First-principles data

With PET-OMat-S (machine-learned potential), we obtain for tetragonal BeAu2 (I4/mmm) a volume of 14.6 Å³/atom. With PET-MAD-S 1.6 (machine-learned potential), we obtain for trigonal GeSi5C6 (P31m) a volume of 10.6 Å³/atom.